DFT results

## wolframite-type GaTaO4 (P2/c, no. 13), (010) surface plane, 5.6 Å thick film
r2SCAN meta-GGA results
remark: doubtful: the cells may differ in a second way, such as a distortion that only some of them made, so their differences needn't come from the stated change
ionisation energy: 7.76 eV